Calculations on thermal ALD of W on W(110) using WBr5 and HCHO (doses: 10 Pa for 2 s then 100 Pa for 10 s, with 5 s purges) with a mean-field microkinetic model on r²SCAN+rVV10//rev-vdW-DF2 (worse than guessing on published processes) (remark: this model missed its lab check; saturation is unsure, as dense layers rebuild the surface; no growth of W, with solid C favoured; that may be false, as this functional puts deposition too far uphill) yield a net GPC (W, 100 °C) of 0.00 atoms/nm², a net GPC (W, 200 °C) of 0.00 atoms/nm², a net GPC (W, 300 °C) of 0.00 atoms/nm² and a net GPC (W, 400 °C) of 0.00 atoms/nm².